Computed values

Compound  Space group  Functional  Remark  Mixing energy relative to Al3BSb4 and Al3BAs4 in the Amm2 structure [meV per atom]
Al3BSb3As  Amm2  HSE06  doubtful: it includes the strain energy of another functional's geometry  -42.05
Al3BSbAs3  Amm2  HSE06  doubtful: it includes the strain energy of another functional's geometry  -47.57